First-principles data

the reaction MoO2Br2(g) + 2 NH3(g) → Mo(s) + N2(g) + 2 HBr(g) + 2 H2O(g) was studied in CCSD(T) with measured sublimation enthalpies, where its reaction enthalpy at 298 K equals 0.47 eV.